Simulation summary

When Au3Na2KC6 in C2/m is calculated with CAM-B3LYP (remark: doubtful: it includes the strain energy of another functional's geometry), the energy of mixing from NaAuC2 and KAuC2 in the P4/mmm structure is 16.28 meV/atom.

When Au3NaK2C6 in C2/m is calculated with rSCAN (remark: doubtful: it includes the strain energy of another functional's geometry), the energy of mixing from NaAuC2 and KAuC2 in the P4/mmm structure is 12.79 meV/atom.